Simulation summary

* IrF<sub>6</sub>* → IrF<sub>5</sub>* + F* on Ir(211) already carrying 5.5 × 10¹⁴ H adatoms/cm², 1.09 nm² of surface per periodic cell: rev-vdW-DF2 transition-state Ir–F bond length for the bond being broken 2.41 Å, ν<sub>imag</sub> of the transition state (magnitude, slab frozen) 93 1/cm, net atomic Bader charges summed over the adsorbate in the transition state -1.38 e, zero-point vibrational energy correction to the forward reaction barrier -0.01 eV
* zincblende AlP, P vacancy, charge state +1: HSE06 (partly with r2SCAN force constants) + T-matrix (remark: not checked against measurements; the defect's scattering is probably a little low; a charged defect's resonance can depend on the cell's size; a lower structure may have been missed; this charge state may not be the stable one; rough, as an atom is too loosely held to be harmonic) lowest resonance frequency in phonon scattering from the phase shifts, including broad resonances 1.7 THz
* reaction Al(CH3CH(CH2)CH3)3* → Al(CH3CH(CH2)CH3)2* + CH3CH(CH2)CH3* on Al/Sc-terminated Al3Sc(111) precovered with 2.0 (MeCp) per nm², 2.03 nm² of surface per periodic cell: optB88-vdW//rev-vdW-DF2 (remark: the same calculation in rev-vdW-DF2 missed its lab check on clean surfaces' barriers; the surface itself rearranges; any barrier to entering the layer is left out) apparent activation energy relative to the gas-phase reactant -1.27 eV
* fluorinated In<sub>2</sub>O<sub>3</sub>(111) (bixbyite) with 3.4 μ-F per nm², recoil ejection of F from the surface, 6.236 eV primary knock-on atom F, 0.32 Å deeper than the outermost atom, 3 F–In bonds to the slab, directed along the normal toward vacuum, 1.78 nm² cell, 0 K, one simulation: r2SCAN molecular dynamics peak pull-back force F<sub>max</sub>(F) 2.74 eV/Å, fluorine height increase Δh at peak force 0.98 Å, exit angle relative to the surface normal as the fluorine breaks free 9 degrees, surface-parallel component of the F kinetic energy at escape 0.03 eV, slab kinetic energy as the F atom clears the surface 0.28 eV, maximum slab-atom displacement d<sub>max</sub> as the F clears the surface 0.28 Å
* ZrCl<sub>4</sub> adsorbed on F-terminated Si(111), with one F on each top Si atom, coverage 0.87 × 10¹⁴ cm⁻², molecular state: r2SCAN+rVV10 (remark: an idealized termination; at best metastable, as a reacted form is lower in r2SCAN+rVV10) d<sub>min</sub>(Zr_ads-F_surf) 2.86 Å, largest Zr-Cl bond length change upon adsorption 0.009 Å
* tetragonal N<sub>5</sub>Ta<sub>4</sub> (space group I4/m), solute Ni atoms, rich limits from the elemental reference phases or the onset of spontaneous vacancy formation, neglecting secondary compound phases: optB86b-vdW on r2SCAN geometries (remark: not checked against measurements) Ta-rich equilibrium activation enthalpy of interstitial diffusion, with its most stable site as the zero of energy 6.20 eV, N-rich equilibrium activation enthalpy of interstitial diffusion, with its most stable site as the zero of energy 6.18 eV
* a-InZnO (In:Zn = 2:1), O atom (bonded to 2 In and 1 Zn at 1.92 to 2.09 Å), no defects, quench #4: DFT (r2SCAN) (remark: such values missed their lab check; a learned potential made the glass) ¹⁷O QCC (C_Q) 5.28 MHz, η<sub>Q</sub> 0.42
* amorphous In-Zn oxide (In:Zn = 1:2), O atom (bonded to 1 In and 3 Zn at 1.94 to 2.15 Å), defect-free, quenched sample 3: HSE06 on r2SCAN geometries (remark: such values missed their lab check; a learned potential made the glass) ¹⁷O QCC (C_Q) -2.52 MHz
* NH<sub>2</sub> on GaN(0001) with H bonded to the outermost Ga layer, one free Ga site per four, coverage 0.95 × 10¹⁴ cm⁻², molecular state: RPBE-D3//r2SCAN+rVV10 (remark: not checked against measurements; the slab has an unscreened polarization field; at best metastable, as a reacted form is lower in r2SCAN+rVV10) binding energy to the surface (negative if bound) -1.57 eV
* CdTe (space group F-43m), Sn on Cd's site at the Te core of the 30° Shockley partial, Burgers vector 1/6⟨112⟩, line along ⟨110⟩, glide plane (111), lowest core structure found, one defect per 18.5 Å of line: DFT (r2SCAN) (remark: not checked against measurements) Fermi level above the bulk VBM at which the defect in the bulk changes between charge states +2 and +1 0.38 eV, Fermi level above the bulk VBM at which the defect in the bulk changes between charge states +1 and 0 0.69 eV
* a-GaZnO (Ga:Zn = 1:1), Ga atom (bonded to 4 O; 3.25 Å from the defect) at an O vacancy (charge 0; the missing O was bonded to 2 Ga and 1 Zn; nearest metals Ga at 1.2 Å, Ga at 1.6 Å, Zn at 2.1 Å, Zn at 2.8 Å and Ga at 3.2 Å): DFT (r2SCAN) (remark: not checked against measurements; a learned potential made the glass; with the core hole its sign may differ) initial-state Ga 1s binding energy relative to the average for gallium in the defect-free film 0.29 eV, Ga 1s BE shift (initial state only, same atom, defective minus pristine) -0.13 eV
* amorphous In-Zn oxide (In:Zn = 5:1), Zn atom (bonded to 4 O; 3.85 Å from the defect) at interstitial H (charge -1; as a hydroxyl; nearest metals Zn at 2.5 Å, In at 2.6 Å, In at 2.9 Å, In at 2.9 Å and In at 3.0 Å): DFT (r2SCAN) (remark: such values missed their lab check; a learned potential made the glass; it may ionize in a larger cell; metals trap two of the electrons, and in HSE06 such forms are almost never as stable as charge +1; the sign means little, as η is near 1) ⁶⁷Zn quadrupole coupling constant (C_Q) -26.4 MHz, η<sub>Q</sub> 0.90